With GGA-PBEsol, we obtain for (0001) cleavage through a layer of interstitial H in Co (cobalt) (#194) (9.56 H atoms/nm² (1 per 2 primitive surface cells), charge-neutral supercell, cleaved between atomic layers 1.98 Å apart, H on the relaxed cleavage surface) a q_Bader(H) of -0.25 e, a shortest H-Co interatomic distance of 1.689 Å, a signed perpendicular distance Δz of H above the outermost atom of the host of 0.94 Å and a magnetic moment on the H atom of 0.02 μB.
Calculations on polar o-ZrO2 with 6.25% of the cations replaced by Sc and 1.56% of the O sites left vacant as compensation (ε_biax = +2%, (111) film, one Zr30Sc2O63 SQS, monodomain, axes: 1 long, 3 along P (P = 0 in fluorite)) with r2SCAN+rVV10 (remark: not checked against measurements) yield a second-order elastic constant C44 of 72 GPa, a second-order elastic constant C55 of 57 GPa and a second-order elastic constant C66 of 93 GPa.
With transition-state theory on r2SCAN+rVV10 (no better than guessing on published processes), we obtain for the initial uptake of HfCl4 with no inhibitor on bare Cu(111) versus amorphous Si2N2O with 1.7 NH2, 3.4 OH and 3.4 NH per nm² (under 10 Pa of precursor) (remark: this method missed its lab check on sticking probabilities; first steps on ideal surfaces, not a film's selectivity; one patch of a glass that a learned potential made; the limits are for a further step that takes 1 s or no time; the slab has a lower form; this approach missed its lab check on selectivity; uptake on Si2N2O may be too high) a minimum log10 ratio of the uptake rate on Cu(111) to that on Si2N2O at 150 °C of -3.0, a minimum log10 ratio of the uptake rate on Cu(111) to that on Si2N2O at 250 °C of -5.5, a minimum log10 ratio of the uptake rate on Cu(111) to that on Si2N2O at 350 °C of -7.1, an upper bound on log10 of the uptake-rate ratio, Cu(111) to Si2N2O, at 150 °C of 0.0, an upper bound on log10 of the uptake-rate ratio, Cu(111) to Si2N2O, at 250 °C of 0.0 and an upper bound on log10 of the uptake-rate ratio, Cu(111) to Si2N2O, at 350 °C of 0.1.
Calculations on the gas-phase reaction GaMe2(iPr) → GaHMe2 + propene with CCSD(T)//PBE0-D3(BJ) (remark: not checked against measurements) yield a reaction enthalpy at 298 K of 94.1 kJ/mol.
Calculations on SiF4/W(110) with detailed balance with unit sticking on r2SCAN+rVV10//rev-vdW-DF2 (remark: the same calculation in rev-vdW-DF2 missed its lab check on binding energies) yield a lg(k_des/s⁻¹) at T = 200 °C of 11.8, a lg(k_des/s⁻¹) at T = 300 °C of 12.2 and a lg(k_des/s⁻¹) at T = 400 °C of 12.5.
Calculations on the inversion domain boundary of Holt's type on (10-10) in GaN (P63mc) (after sliding sideways from the ideal structure, repeated every 30 Å) with r²SCAN (remark: not checked against measurements) yield a theoretical decrease in band gap of 1.152 eV, a valence band edge shift with respect to the perfect crystal of 1.066 eV and a ΔEc relative to the perfect crystal (positive = higher in energy) of -0.086 eV.
Calculations on the Mn–Zn pair (neutral atoms, isolated) (ΔE = E_pair − ΣE_atom, lowest electronic state identified) with scalar-relativistic PBE0 (remark: not checked against measurements) yield a pair potential V(r) at r = 0.25 Å of 8027.5 eV, a pair potential V(r) at r = 0.3 Å of 5197.8 eV, a pair potential V(r) at r = 0.35 Å of 3556.7 eV, a pair potential V(r) at r = 0.4 Å of 2494.3 eV, a pair potential V(r) at r = 0.45 Å of 1714.3 eV and a pair potential V(r) at r = 0.5 Å of 1202.6 eV.
Calculations on zinc blende Al0.67Sc0.33N doped with Ge on 6.25% of cation sites, charge-compensated by cation vacancies on 2.08% of cation sites (fully relaxed, single Al28Sc16Ge3N48 SQS) with r²SCAN (remark: not checked against measurements) yield an energy relative to the wurtzite-type (B4) structure of 99.8 meV per formula unit.
With rev-vdW-DF2//r2SCAN+rVV10, we obtain for O2 adsorption on Ge(100)-2×1 with a single Cl on each atom of every dimer (coverage 0.78 per nm², reacted: 2 of its O on 1 Ge, inserted into a surface bond, and in the surface 1 Ge-Ge bond opened) (remark: not checked against measurements; other products may be lower) a reaction energy for chemisorption from the gas, with reaction at the surface (negative = exothermic) of -1.18 eV.
Calculations on the abstraction reaction Al(CH3)2Cl + CH3 → Al(CH3)2 + CH3Cl in the gas phase with ωB97M-V//ωB97X-D3(BJ) yield an Eckart tunneling coefficient of the highest-lying transition state at 100 °C of 1, an Eckart tunneling coefficient of the highest-lying transition state at 200 °C of 1, an Eckart tunneling coefficient of the highest-lying transition state at 300 °C of 1 and an Eckart tunneling coefficient of the highest-lying transition state at 400 °C of 1.
With ωB97X-D3(BJ), we obtain for the reactant complex of the gas-phase oxidative addition Ru(chd)(CO)2 + H2O → RuH(chd)(OH)(CO)2 (singlet; chd: 1,3-cyclohexadiene) an oxygen–hydrogen distance for the bond that the reaction cleaves of 0.97 Å, a Mayer bond order of the O–H bond broken in the reaction of 0.97, a r_Ru–O (bond formed during the reaction) of 2.33 Å, a ruthenium-oxygen bond order from Mayer analysis for the bond that the reaction forms of 0.25, a r_Ru–H (bond formed during the reaction) of 2.73 Å and a ruthenium-hydrogen bond order from Mayer analysis for the bond that the reaction forms of 0.00.
With r²SCAN, we obtain for Hg_Si in beta-silicon nitride (μ_tot(q = 0) = 2 μB, μ_tot(q = -1) = 1 μB) (remark: this method missed its lab check) an acceptor level (0/−) above Ev of 0.43 eV and an acceptor level (0/−) below Ec of 4.56 eV.